First-principles data

When SrCaZn2Cl8 (I-4) is calculated with HSE06 hybrid DFT, the computed band gap is 5.94 eV.
We ran AM05 on LaAuZn2Ga (F222) and found that its computed band gap is 0.00 eV.
When Pb2SnSe2Te (P3m1, trigonal) is calculated with r2SCAN meta-GGA, the computed band gap is 0.57 eV.
We ran r2SCAN+rVV10+SOC on V3Nb5 (P4/mmm, tetragonal) and found that its computed band gap is 0.00 eV.
When Cu2InCoSe4 (I-42m, tetragonal) is calculated with r2SCAN meta-GGA, the computed band gap is 0.00 eV.
When RbAlO2 (rubidium aluminate) (I-42d, tetragonal) is calculated with M06-SX, the computed band gap is 6.02 eV.
We ran GW (G0W0@HSE06) on Sn2PtS4Se2 (C2/m, monoclinic) and found that its computed band gap is 1.54 eV.
When TiNbVW (F-43m) (-1.5% biaxial strain in the (001) plane) is calculated with HSE06 hybrid DFT, the computed band gap is 0.00 eV.
We ran HSE06 hybrid DFT on Cs2SnCl5Br (I4mm, tetragonal) and found that its computed band gap is 3.56 eV.
When LaYMo2N6 (Amm2) (-2.25% biaxial strain in the (010) plane) is calculated with HSE06 hybrid DFT, the computed band gap is 1.40 eV.
We ran TPSSh on Sn2SiGeSe8 (P-1, triclinic) and found that its computed band gap is 0.63 eV.
When NaNCO (Cmcm, orthorhombic) is calculated with evGW0@r2SCAN, the computed band gap is 8.63 eV.
We ran HSE06 hybrid DFT on ScBiO3 (C2/m, monoclinic) and found that its computed band gap is 3.39 eV.
We ran HSE06 hybrid DFT on Rb2LuGaCl6 (R-3, rhombohedral) and found that its computed band gap is 4.87 eV.
We ran HSE06 hybrid DFT on Li2PbGeTe4 (I-42m) and found that its computed band gap is 1.11 eV.
We ran WC on Sc2Te3 (scandium sesquitelluride) (C2/c, monoclinic) (pressure: 6 GPa) and found that its computed band gap is 0.00 eV.